DFT results

Mn3Cr2 in I4/mmm, #139 was studied in r2SCAN+rVV10 (remark: the magnetic order is undecided), where its largest atomic moment equals 3.45 μB, its magnetisation equals 0.76 T and its size of the spin polarisation at Fermi level equals 35 %.
Within r2SCAN+rVV10, Mo6NiTe6 in C2/m, #12 is found to have a volume of 24 Å³/atom.
Ga8C in P2_1/c, #14 was studied in r2SCAN, where its density equals 5.57 g/cm³, its energy above competing phases equals 51 meV/atom, its cohesive energy equals 3.32 eV/atom and its states at Fermi level equals 0.24 per eV per atom.
Within r2SCAN+rVV10, Fr2Nd2MgCdPo6 in Amm2 is found to have a formation energy of -1.1 eV/atom.
Within spin-polarised G0W0@r2SCAN (with r2SCAN+U's spin-orbit coupling added), CaV2TcO8 in C2/m (start: r²SCAN) is found to have a band gap by G0W0 from r2SCAN with spin-orbit coupling of 2.69 eV, a splitting of the conduction edge between the spins by G0W0 from r2SCAN with spin-orbit coupling of 0.00 eV and a margin from the conduction edge up to the lowest empty d level by G0W0 from r2SCAN with spin-orbit coupling of 0.00 eV.
Ti2NiTe5 in Cmcm, #63 was studied in r2SCAN+rVV10, where its formation energy equals -0.6 eV/atom.
WFrCl7 in P-1, #2 was studied in r2SCAN, where its density equals 3.82 g/cm³ and its energy above competing phases equals 20 meV/atom.
Within r2SCAN+rVV10, GeTaSe4 in P2_1, #4 is found to have a volume of 23 Å³/atom.
Within r2SCAN, InZn3Si in Amm2, #38 is found to have a volume of 18 Å³/atom.
VInTe3 in R-3m, #166 was studied in r2SCAN+rVV10, where its calculated band gap equals 0.5 eV.
Mg4Si2O7F2 in Imm2 was studied in r2SCAN+rVV10, where its density equals 2.20 g/cm³ and its cohesive energy equals 5.74 eV/atom.
Within r2SCAN+U, Sr2NiIrO6 in C2/m is found to have a formation energy of -2.0 eV/atom.
Within r2SCAN, Sb2Si3S6 in P-1, #2 is found to have an electronic permittivity by r2SCAN of 6.07.
OsFeO4 in C2/m, #12 was studied in r2SCAN+U, where its largest atomic moment equals 3.87 μB, its magnetisation equals 0.00 T, its size of the spin polarisation at Fermi level equals 0.00 % and its lead of parallel spins over the best other order equals -11 meV per magnetic atom.
Within r2SCAN+DMFT at 600 K, Ti4CaO8 in P-1, #2 is found to have a share of one kind of magnetic ion in the states at the poorer edge of the gap by DMFT of 56 %.
Within r2SCAN, ordered MnNiSb0.5As0.5 in I-42d, #122 is found to have a volume of 16 Å³/atom.
Within r2SCAN+rVV10, cubic GeTe in Fm-3m is found to have a density of 6.33 g/cm³, an energy above competing phases of 49 meV/atom and a cohesive energy of 3.30 eV/atom. In the lab, it shows a density of 6.19 g/cm³ (β, cubic). In the lab, GeTe (R3m) shows a cohesive energy of 3.05 eV per atom (heats of formation).
PtPdCo2 in P-6m2, #187 was studied in r2SCAN, where its calculated band gap equals 0.0 eV.
Within r2SCAN, the (001) surface of BaLaFe4As4 in P4/mmm is found to have a surface energy of 0.7 J/m2.
Within r2SCAN, Ba3SrMg2Ir2O12 in Pn-3m is found to have a gain of the lowest order found, collinear or not, over the try's own of 5.9 meV per magnetic atom, a gain of a non-collinear order with the crystal held of 3.6 meV per magnetic atom, an angle between the nearest spins that lie on no one line of 109 °, a gain of a non-collinear order over the lowest collinear one of 3.4 meV per magnetic atom, a gain of a non-coplanar order over the lowest flat or collinear one of 1.0 meV per magnetic atom and a magnetisation with spins free to turn of 0.00 T.
The (100) face of SnHgMn2 in C2/m, #12 was studied in r2SCAN+rVV10, where its work function equals 4.2 eV.
Within r2SCAN, the (211) face of PbPd2Sc in Fm-3m, #225 is found to have a work function of 3.9 eV.
Within r2SCAN+rVV10, TiNi3Sb4 in P3m1 is found to have a volume of 19 Å³/atom.
Ti2CO2 in Pmn2_1, #31 was studied in r2SCAN+rVV10, where its density equals 4.51 g/cm³, its cohesive energy equals 7.00 eV/atom and its states at Fermi level equals 0.047 per eV per atom.